{"formula": "CoNiSi4", "sg": "P4/mmm", "case": "(101) surface, 9.2 Å film", "xc": "LDA", "work function [eV]": 5.2}
{"formula": "Ag2Sc", "case": "(001) film, approximately 14 Å thick", "xc": "PBEsol", "work function [eV]": 4.5}
{"formula": "HfN3NbZr", "sg": "No. 44", "case": "(010) slab, film 6.7 angstroms in thickness", "xc": "PBEsol", "work function [eV]": 2.4}
{"formula": "CeSn3", "sg": "No. 221", "case": "(111) slab, film 10.9 angstroms in thickness", "xc": "PBE", "work function [eV]": 3.8}
{"formula": "AlGeLa", "sg": "No. 109", "case": "(110) slab, film 7.7 angstroms in thickness", "xc": "PBEsol", "work function [eV]": 3.4}
{"formula": "CoCu2", "sg": "No. 225", "case": "(110) slab, film 9.8 angstroms in thickness", "xc": "PBEsol", "work function [eV]": 4.0}
{"formula": "ScZn3", "sg": "No. 194", "case": "(0001) slab, film 6.5 angstroms in thickness", "xc": "PBE", "work function [eV]": 3.8}
{"formula": "orthorhombic PtSi", "case": "(010) slab, film 5.4 angstroms in thickness", "xc": "PBE", "work function [eV]": 4.7, "experiment": "PtSi (Pnma): work function = 5.4 eV (approximate mid-value of reported values)"}
{"formula": "InNi2Sb", "sg": "No. 31", "case": "(100) slab, film 7.7 angstroms in thickness", "xc": "PBE", "work function [eV]": 4.3}
{"formula": "GeNiPtSi", "sg": "No. 11", "case": "(010) slab, film 7.1 angstroms in thickness", "xc": "PBEsol", "work function [eV]": 4.8}
{"formula": "B20 CoSi", "sg": "No. 198", "case": "(001) slab, film 6.6 angstroms in thickness", "xc": "PBEsol", "work function [eV]": 4.6, "experiment": "CoSi (P213): work function = 4.87 eV (polycrystal)"}
{"formula": "AlGa", "sg": "No. 166", "case": "(10-10) slab, film 5.0 angstroms in thickness", "xc": "PBE", "work function [eV]": 4.2}
{"formula": "AsIn2P", "sg": "No. 166", "case": "(11-20) slab, film 5.9 angstroms in thickness", "xc": "LDA", "work function [eV]": 4.7}
{"formula": "ILa", "sg": "No. 194", "case": "(11-20) slab, film 6.0 angstroms in thickness", "xc": "r2SCAN+rVV10", "work function [eV]": 2.5}
{"formula": "FeB-type NiY", "sg": "No. 62", "case": "(010) slab, film 6.1 angstroms in thickness", "xc": "PBEsol", "work function [eV]": 3.6}
{"formula": "MgZn", "sg": "No. 12", "case": "(001) slab, film 9.2 angstroms in thickness", "xc": "PBE", "work function [eV]": 3.7}
{"formula": "CrSi2", "sg": "No. 139", "case": "(110) slab, film 10.8 angstroms in thickness", "xc": "PBE", "remark": "doubtful", "work function [eV]": 4.2, "experiment": "CrSi2 (P6222): work function = 3.9 eV (approximate mid-value of reported values)"}
{"formula": "Co", "sg": "Fm-3m", "case": "(110) surface, 8.7 Å film", "xc": "r2SCAN", "work function [eV]": 4.6, "experiment": "Co (fcc, Fm-3m): work function = 5 eV"}
{"formula": "rhombohedral Bi", "sg": "R-3m", "case": "(0001) surface, 19.2 Å film", "xc": "PBEsol", "work function [eV]": 4.2, "experiment": "Bi (R-3m): work function = 4.35 eV (polycrystal)"}
{"formula": "AlInN2", "sg": "No. 166", "case": "(11-20) slab, film 4.6 angstroms in thickness", "xc": "rVV10", "work function [eV]": 4.7}
{"formula": "GeTeZr", "sg": "No. 129", "case": "(100) slab, film 7.8 angstroms in thickness", "xc": "LDA", "remark": "doubtful", "work function [eV]": 4.6}
{"formula": "Cu5Mg3", "sg": "No. 38", "case": "(010) slab, film 17.9 angstroms in thickness", "xc": "PBE", "work function [eV]": 4.2}
{"formula": "B2FeTi", "sg": "No. 31", "case": "(110) slab, film 8.0 angstroms in thickness", "xc": "r2SCAN", "remark": "not the ground state; doubtful", "work function [eV]": 4.3}
{"formula": "AlN3Sc2", "sg": "No. 71", "case": "(001) slab, film 4.6 angstroms in thickness", "xc": "PBE", "work function [eV]": 3.2}
{"formula": "In3Ru", "sg": "No. 136", "case": "(001) slab, film 10.8 angstroms in thickness", "xc": "TPSS", "work function [eV]": 4.2}
{"formula": "δ-AuSn", "sg": "No. 194", "case": "(11-20) slab, film 4.3 angstroms in thickness", "xc": "PBE", "work function [eV]": 3.9}
{"formula": "HfMoSi", "sg": "No. 62", "case": "(010) slab, film 6.9 angstroms in thickness", "xc": "PBEsol", "work function [eV]": 4.0}
{"formula": "fcc Pd", "case": "(001) slab, film 11.6 angstroms in thickness", "xc": "PBEsol", "work function [eV]": 5.3, "experiment": "Pd (Fm-3m): work function = 4.99 eV (Richardson value, thermionic emission)"}
{"formula": "RuRhAl2", "sg": "P4/mmm", "case": "(110) surface, 10.5 Å film", "xc": "PBEsol", "work function [eV]": 4.8}
{"formula": "TiSi", "sg": "Fm-3m", "case": "(110) surface, 5.4 Å film", "xc": "PBE", "work function [eV]": 4.5}
{"formula": "Au3Cu", "sg": "No. 221", "case": "(111) slab, film 6.9 angstroms in thickness", "xc": "PBE", "work function [eV]": 5.2}
{"formula": "CoSi2", "case": "(110) film, about 9 Å thick", "xc": "optB88-vdW", "work function [eV]": 5.1}